Simulation summary

* trigonal CoPdNi(112̄0) surface (P3m1), 6.5 Å slab: MACE-MPA-0 (machine-learned potential) surface energy 1.8 J/m²